| Compound | Symmetry | Theory | Average La-site bond length (6 nearest neighbors) [angstrom] |
|---|---|---|---|
| LaHf5N4 | C2/m | r²SCAN | 2.530 |
| SrLaSn4 | P2/m | r²SCAN | 3.321 |
| Ca3La3As2PS3 | Cm | HSE | 2.984 |